We ran B3LYP-D4/C-PCM with 12 explicit outer waters on [Ba(H₂O)₉]²⁺(aq) (capped square antiprismatic, singlet) and found that its average Ba–O distance to the coordinated water molecules is 2.904 Å, its average number of solute–outer water hydrogen bonds with the solute as donor is 16.5 and its mean count of accepted hydrogen bonds from outer-sphere water is 7.5.